DFT results

FeO<sub>3</sub>Sc [P4mm] was studied in rSCAN, where its net magnetic moment equals 0.00 μB per atom.
Within MS-PBEl, Fe<sub>3</sub>In [P6<sub>3</sub>/mmc] is found to have a net magnetic moment of 1.87 μB per atom.
Within DFT-PBEsol, Ag<sub>3</sub>Co<sub>3</sub>Mo<sub>2</sub> [Amm2] (-3% uniaxial strain along [010]) is found to have a net magnetic moment of 0.01 μB per atom.
InMn<sub>2</sub> [Cmcm] was studied in DFT-HSE06 (remark: not the ground state; doubtful: it relaxed to a cell whose proportions differ from the given one's by over 8%), where its net magnetic moment equals 2.79 μB per atom.
B<sub>8</sub>MnRe [P2/m] (on the lattice of MnFeB8) was studied in DFT (LDA), where its net magnetic moment equals 0.04 μB per atom.
Within DFT-PBEsol, WCo3 [R-3m] (on the lattice of NbCo3) is found to have a net magnetic moment of 0.19 μB per atom.
Within DFT-HSE06, Co<sub>3</sub>Pd [Pmmn] is found to have a net magnetic moment of 1.59 μB per atom.
Within DFT-HSE06, NiO<sub>6</sub>Sr<sub>2</sub>Ta [Fm-3m] (spins ferromagnetic) is found to have a net magnetic moment of 0.10 μB per atom.
MnPd<sub>8</sub> [I4/mmm] (spins ferromagnetic) was studied in DFT-HSE06, where its net magnetic moment equals 0.82 μB per atom.
Within vdW-DF-cx, InMn<sub>2</sub>Pd<sub>4</sub>Sn [R-3m] (spins alternating (10-10) planes) is found to have a net magnetic moment of 0.00 μB per atom.
Ag<sub>2</sub>EuSi<sub>2</sub> [I4/mmm] (+0.8% biaxial strain in the (110) plane) was studied in DFT-r2SCAN, where its net magnetic moment equals 1.36 μB per atom.
Within GAM, Mn<sub>5</sub>Te<sub>4</sub> [I4/m] (spins ferromagnetic) is found to have a net magnetic moment of 2.50 μB per atom.